crystal; space group; method; average volume per atom [Å³ per atom]
CsCu₂VS₄; Ama2; r²SCAN+rVV10; 23.3
AuGaSn; P4/nmm; r²SCAN; 22.0